First-principles data

CCHCHCHCCHC(ads) → CCHCCHCHCC(ads) + H(ads) on the Ru(10$\bar{1}$1) surface by rev-vdW-DF2 (remark: this method missed its lab check) → E$_{a}$ from the adsorbed reactant 0.89 eV